First-principles data

According to r²SCAN+rVV10, SnHgCu2Se4 in Pmn21, no. 31 has a mean Bader atomic volume of copper of 15.3 Å³, a mean Bader atomic volume of mercury of 26.2 Å³, a mean Bader atomic volume of tin of 21.9 Å³ and a mean Bader atomic volume of selenium of 28.9 Å³. According to r²SCAN+rVV10 shifted to the HSE06 gap, TiP2S6 in R3, no. 146 has an ordinary refractive index at 589 nm of 3.55 and a refractive index along the c axis at 589 nm of 3.05. According to r2SCAN meta-GGA, Sr6In5Ga in Cmmm has a hyperbolic bandwidth of 0.00 eV and an average imaginary part of the interband relative permittivity (800–2500 nm) of 16. At the r²SCAN+rVV10 level, CeBrCl3 in C2/m, no. 12 shows a volume per atom of 27 Å³/atom. At the r2SCAN meta-GGA level, RhPtO4 in P2/m, no. 10 shows a slope of ln(magnetic moment) vs. ln(volume) of 0.09 and a K of 223 GPa. At the r2SCAN meta-GGA level, RuCaSi2 in P21/m, no. 11 shows a magnitude of CQ(Ru) of 49.1 MHz and a maximum ruthenium nuclear quadrupole resonance (NQR) frequency of 14.5 MHz. At the r2SCAN meta-GGA level, the 119Sn Mössbauer spectrum of Hf6FeSn2 in P-62m shows an isomer shift (IS) at the Sn site relative to CaSnO3 or SnO2 of 1.67 mm/s, a Sn quadrupole splitting of -1.33 mm/s, a principal component of the electric field gradient at the tin site of 16.1 ×10²¹ V/m² and a η of the EFG at Sn of 0.00. According to r2SCAN meta-GGA, ReZnLi4O6 in C2, no. 5 has an average Li Bader charge of 0.90 e, an average Zn Bader charge of 1.34 e, an average Re Bader charge of 2.81 e and an average O Bader charge of -1.30 e.